DFT-PBEsol gives a Hᵢ[0] center in WMoTe₄ [#187] (24-atom host supercell, chemical potentials taken from the elemental phases) (remark: doubtful: it includes the strain energy of another functional's geometry) a formation energy of 0.46 eV.
DFT-PBEsol predicts that a Ge_Si[0] center in Si₃Ge₃N₈ [#146] (28-atom host supercell, chemical potentials taken from the elemental phases) has a formation energy of 2.30 eV.